transition-state theory on r2SCAN+rVV10 run on clean (100)-oriented TiN surface, MoO2Cl2 adsorbed on a full inhibitor layer of benzaldehyde (bound by benzaldehyde → benzaldehyde*; 2.2 per nm²), supercell area 1.78 nm², p_gas = 10 Pa (remark: not checked against measurements; its electronic state is in doubt; with estimated vibrations) finished: log10 of the equilibrium fractional coverage by the intact molecule, ignoring reactions (400 °C) = -0.4
transition-state theory on rev-vdW-DF2//r2SCAN+rVV10 run on amorphous HfO2 with 6.7 OH per nm², reaction O-H* + HfCp(NMe2)3 → O-Hf(C5H5)(NMe2)2* + HNMe2 (HfCp(NMe2)3 = (cyclopentadienyl)tris(dimethylamido)hafnium) at a full inhibitor layer of 1-octanethiol (bound by OctSH + OH* → C8H17S* + H2O; 4.2 per nm²), less one molecule per cell,, 1.19 nm² cell, gas at 10 Pa (remark: not checked against measurements; a surface atom is drawn up, over an unknown barrier; from a constrained structure, not a true saddle; one patch of a glass that a learned potential made; the top may be a constrained point on the way into the layer; with estimated vibrations) finished: log10 of the rate constant of the reaction from the adsorbed state in s⁻¹ (250 °C) = -13.7